Simulation summary

1. InAg2MgBa(100) slab (space group I-4m2), d_slab = 9.0 Å: HSE06 computed E_gap 0.0 eV
2. Zn3Ni12W (space group P4/mmm), Co at the Ni position (Co_Ni) (site 4 of 5), 8.33% Co doping: v2-sregTM electronic DOS in a window of about ±0.4 eV centered on the Fermi energy 0.829 states/eV per atom, spin polarization P close to the Fermi level -38.93 %, M_tot per cell 3.691 μ_B, maximum site-projected spin moment 0.760 μ_B
3. NbS (space group P3m1), Hf at the Nb position (Hf_Nb), substitution level 1/18: PET-OMAD-S (machine-learned potential) ΔE_sub -1.0 eV
4. CsPdBr3 (space group C2/m): PET-OMat-S (machine-learned potential) lowest zone-center optical phonon frequency (negative if imaginary) 17.69 cm⁻¹
5. PbIn2HgCl4(010) slab (space group C2/m), d_slab = 10.8 Å: PET-OMat-S (machine-learned potential) γ_surf 0.1 J m-2
6. NiCoMo2Ti4 (space group I4/mmm): LAK (remark: doubtful: it includes the strain energy of another functional's geometry) excess enthalpy over a mechanical mixture of P4/mmm Ti2MoNi and P4/mmm Ti2MoCo 48.96 meV/atom
7. SnGaIr2Sr (space group P4/nmm), neutral C at an interstitial site (C_i), 30-atom host supercell: LDA electronic DOS in a window of about ±0.4 eV centered on the Fermi energy 0.466 states/eV per atom
8. Pt12NbTa3 (space group Fmm2): r2SCAN Nb–neighbour distance averaged over the 12 closest atoms 2.805 Å
9. La3ScZn4 (space group P4/mmm), neutral Zn-on-La antisite (12-fold site), 32-atom cell: r2SCAN average outward displacement of the defect's nearest neighbors -0.333 Å, greatest distance moved by any host atom 0.511 Å
10. Pb2AlTi5(101) slab (space group I4/mcm), d_slab = 6.9 Å: PBEsol work function Φ 3.8 eV
11. Hf2TiPt9 (space group P4/mmm), neutral N interstitial, 24-atom cell, from the pure elements: r2SCAN+rVV10 E_f 2.5 eV
12. ZnCdSSe (space group P3m1), neutral vacant Se site (Va_Se) (site 1 of 4), 48-atom supercell, referenced to the pure elements: PET-OMat-S (machine-learned potential) E_f 2.0 eV
13. Fe2CoAuN (space group P4/mmm): PET-OMat-S (machine-learned potential) volume per atom 12 Å3/atom
14. Zn4MoZr (space group F-43m), Mn at the Mo position (Mn_Mo), substitution level 1/4: r2SCAN electronic DOS in a window of about ±0.4 eV centered on the Fermi energy 0.475 states/eV per atom, spin polarization P close to the Fermi level -17.39 %, maximum site-projected spin moment 4.094 μ_B
15. Pd2Se3, neutral Pd-on-Se antisite (Pd_Se) (3-fold site) in a sheet, 20-atom host supercell: HISS computed maximum gap around the Fermi energy 1.297 eV, computed E_LUMO − E_HOMO 1.297 eV
16. Ga3TeSeS (space group Cm), 2D slab, 1L: r2SCAN (remark: doubtful) CBM depth below vacuum 3.6 eV
17. Ni4Pt5Co(110) slab (space group P4/mmm), d_slab = 5.7 Å: HSE06 net magnetic moment μ 0.9 μB per atom
18. MoV2B6 (space group P6/mmm), Mn at the vanadium position (Mn_V), substitution level 1/6: PBEsol cell parameter a 5.212 Å, c lattice constant 3.058 Å, ⟨d⟩ from the doped site to its 12 NNs 2.299 Å, ΔV_atom/V_atom -0.144 %
19. Al4GaAs2Sb3 (space group Cm): r2SCAN harmonic mean of the directional hole effective masses 0.280 m0
20. CoUAs2 (space group P4/nmm): PBEsol spin polarization P close to the Fermi level 46.22 %, maximum site-projected spin moment 1.055 μ_B
21. AsTe2(11-20) slab (space group P-3m1), d_slab = 14.5 Å: HSE06 electronic DOS in a window of about ±0.2 eV centered on the Fermi energy 0.439 states/eV per atom
22. Zn2MgO3 (space group P-3m1), neutral vacant O site (Va_O) (site 3 of 4), 48-atom host supercell: r2SCAN average outward displacement of the defect's nearest neighbors -0.069 Å, greatest distance moved by any host atom 0.072 Å
23. HgZnCu4Ge2S2Se6 (space group Cm): MS2 (remark: doubtful: the gap is so narrow that the bands may be crossed or inverted) computed E_gap 0.0 eV
24. TaZr5AsN5 (space group P1), middle dopant–dopant configuration: r2SCAN electronic DOS in a window of about ±0.4 eV centered on the Fermi energy 0.321 states/eV per atom
25. AlInScY (space group P4mm), Hg at the In position (Hg_In), substitution level 1/8: r2SCAN+SOC electronic DOS in a window of about ±0.4 eV centered on the Fermi energy 0.568 states/eV per atom
26. SiO2 (space group P6_322), Br at the O position (Br_O) (site 1 of 2), substitution level 1/24: DD-r2SCANH (remark: doubtful) computed maximum gap around the Fermi energy 4.555 eV; vs experiment: undoped SiO2 (phase not stated): band gap 9.0 eV (indirect)
27. MnSbTe, neutral vacant Sb site (Va_Sb) in a sheet, 36-atom host supercell: r2SCAN electronic DOS in a window of about ±0.4 eV centered on the Fermi energy 0.341 states/eV per atom, spin polarization P close to the Fermi level 22.22 %, M_tot per cell 37.74 μ_B, maximum site-projected spin moment 3.987 μ_B
28. Pb5SnS4Se2 (space group P-3m1), (10-10) surface, 7.3 Å film: PBEsol CBM depth below vacuum 4.2 eV
29. lithium niobate-type TiMgO3, P at the Mg position (P_Mg), substitution level 1/8: HSE06 computed E_LUMO − E_HOMO 0.000 eV, M_tot per cell 1 μ_B, maximum site-projected spin moment 0.196 μ_B
30. AlAu2Zr (space group Fm-3m), Hf at the Zr position (Hf_Zr), substitution level 1/8: BLYP electronic DOS in a window of about ±0.4 eV centered on the Fermi energy 0.350 states/eV per atom
31. Ru2Si (space group Pnma): r2SCAN electronic DOS in a window of about ±0.4 eV centered on the Fermi energy 0.740 states/eV per atom
32. KGeNO(100) slab (space group Pca2_1), d_slab = 11.5 Å: PET-OMat-S (machine-learned potential) γ_surf 0.8 J m-2